Crystal & Case & Theory & Length of the shorter of the two newly formed C–Si bonds in the product [Å] & Interatomic distance of the longer of the two new C-Si bonds after the reaction [Å] \\
\hline
Si(001)-(2×1) with SB steps having rebonded edges and H passivation away from the reaction site & reaction C2H4(g) → C2H4* (addition to dangling bonds; one C atom bonds to each site) at two neighbouring rebonded atoms at a step's foot (bare Si and bare Si), periodic surface cell, 4.73 nm² & r²SCAN+rVV10 & 1.94 & 1.95 \\